SiH2Cl2 adsorbed on Co/Si-terminated CoSi(100) precovered with 13.7 Si per nm², 1.17 nm² cell | r²SCAN+rVV10//rev-vdW-DF2 (remark: the same calculation in rev-vdW-DF2 missed its lab check on clean surfaces; the slab's lower magnetic state isn't used) | adsorption energy (negative if bound): -0.41 eV
MoF6/MgO(100), clean surface, coverage 0.71 per nm², intact | RPBE-D3//r²SCAN+rVV10 (remark: not checked against measurements; a bond of the surface opens) | adsorption energy (negative if bound): -1.88 eV
AlH(CH3)2 adsorbed on Al-terminated γ-TiAl(110) precovered with 10.2 CH3 per nm², 1.37 nm² cell | optB88-vdW//rev-vdW-DF2 (remark: the same calculation in rev-vdW-DF2 missed its lab check on clean surfaces; the surface itself rearranges; an adsorbed state may be short-lived; it may split as it lands; the layer has a lower arrangement that the search missed; may include a further rebuilding of the surface) | adsorption energy (negative if bound): -0.62 eV
NH3 adsorbed on Ir(211) precovered with 1.6 hfac per nm², 1.82 nm² cell, hfac: hexafluoroacetylacetonate | optB88-vdW//rev-vdW-DF2 (remark: the same calculation in rev-vdW-DF2 missed its lab check on clean surfaces) | adsorption energy (negative if bound): -1.82 eV
adsorbed BF3 on a bare β-Si3N4 (0001) surface, coverage 0.67 per nm², intact | r²SCAN+rVV10 (remark: not checked against measurements; the surface is metastable, as it has a lower form; at best metastable, as a reacted form is lower in r2SCAN+rVV10) | adsorption energy (negative if bound): -0.42 eV
Zn(C2H5)2 on Br-precovered Mo(110) (5.3 Br/nm²), 1.12 nm² cell | optB88-vdW//rev-vdW-DF2 (remark: the same calculation in rev-vdW-DF2 missed its lab check on clean surfaces; the layer rearranges into a higher form than its reference, and a lower one may exist) | adsorption energy (negative if bound): -1.20 eV
CO2 adsorbed on Ni/Si-terminated NiSi(111) precovered with 8.6 CO per nm², 1.16 nm² cell | rev-vdW-DF2 (remark: this method missed its lab check on clean surfaces; the layer rearranges into a higher form than its reference, and a lower one may exist) | adsorption energy (negative if bound): -0.37 eV | change in adsorption energy from the clean surface (positive if weaker): 0.51 eV
WCl5 on the Si-terminated tetragonal WSi2(112) surface at an initial Cl coverage of 6.4 atoms/nm², 1.24 nm² cell | optB88-vdW//rev-vdW-DF2 (remark: the same calculation in rev-vdW-DF2 missed its lab check on clean surfaces; the surface itself rearranges; the layer has a lower arrangement that the search missed; may include a further rebuilding of the surface) | adsorption energy (negative if bound): -0.78 eV